Calculated properties

Q: What does DFT-LDA give for CrFe2Al (P4/mmm)?
A: The N(E) within ~0.2 eV of E$_{F}$ is 1.203 states/eV per atom, the avg. Fermi velocity v$_{F}$ is 1.876 10⁵ m/s and the highest spin magnetic moment among all atomic sites is 0.000 μ_B.

Q: What does r²SCAN give for BaLa$_{3}$ (No. 123)?
A: The N(E) within ~0.2 eV of E$_{F}$ is 1.541 states/eV per atom and the avg. Fermi velocity v$_{F}$ is 2.909 10⁵ m/s.